First-principles data

Formula  Symmetry  Case  Functional  Remark  Result
α-germanium selenide  Pnma, #62  -  rev-vdW-DF2  -  net magnetic moment 0.00 μB per atom
Cr3V5O16  P1, #1  -  r²SCAN+U  -  density 4.62 g/cm³; energy above competing phases 29 meV/atom
BaBiO2Cl  Cmcm, #63  -  r2SCAN meta-GGA  -  share of O p in the valence edge 66 %
MnWCl5  C2221, #20  -  r²SCAN+U  -  volume 27.5 Å³ per atom
Mn4F11  P1, #1  -  r²SCAN+U+rVV10  -  theoretical least direct gap 0.64 eV
Sr3Tb2Si3O12  Ia-3d  -  r2SCAN meta-GGA  4f moments left out  net magnetic moment 0.00 μB per atom
Zn2B2O5  C2, #5  treated as non-magnetic  r2SCAN meta-GGA  -  formation energy -2.08 eV per atom
LiInO2  R-3m  -  r2SCAN meta-GGA  -  density 5.86 g/cm³; energy above competing phases 19 meV/atom; cohesive energy 4.35 eV/atom